[RPBE//rev-vdW-DF2] the reaction AlFI* → AlI* + F* on Al-terminated D023-ZrAl3(110): activation energy (E_a) relative to the adsorbed reactant state = 0.43 eV
[HSE06 on r2SCAN geometries] amorphous In-Ga-Zn oxide (In:Ga:Zn = 2:3:1), O atom (bonded to 2 Ga and 1 Zn at 1.84 to 1.99 Å), defect-free, quenched sample 7 (remark: such values missed their lab check; a learned potential made the glass): ¹⁷O C_Q = 4.34 MHz